First-principles data

Task: estimate the PBE+D3(BJ) result for platinum disulfide (PtS2) in #164.
Answer: modulus of rigidity (Hill average) 49.18 GPa, isotropic Young's modulus in the Voigt–Reuss–Hill (VRH) scheme 116.3 GPa, single-crystal elastic constant C11 231.1 GPa, single-crystal elastic constant C12 65.16 GPa, single-crystal elastic constant C13 31.60 GPa and single-crystal elastic constant C33 38.41 GPa

Task: estimate the GLLB-SC result for LiNbS3 in #148.
Answer: calculated energy band gap 1.75 eV

Task: estimate the PBEsol result for CaZrTa2O8 in #5.
Answer: average electron effective mass 1.14 m0

Q: What does MACE-MPA-0 (machine-learned potential) give for RbMgScN2 in #115?
A: The formation energy per atom is -0.80 eV atom⁻¹.